First-principles data

| Crystal | Case | Functional | Remark | log10 of the reactive sticking probability at 300 °C, assuming no blocking by the layer |
|---|---|---|---|---|
| the reaction CH3CH(CH3)OH* → CH3CH(CH2)OH* + H* on Mo(110) precovered with 3.6 PF3 per nm² | 1.12 nm² cell | harmonic transition-state theory on optB88-vdW//rev-vdW-DF2 | the same calculation in rev-vdW-DF2 missed its lab check on clean surfaces' barriers; any barrier to entering the layer is left out; may be too fast, as any rise to the separated fragments isn't counted | 0.0 |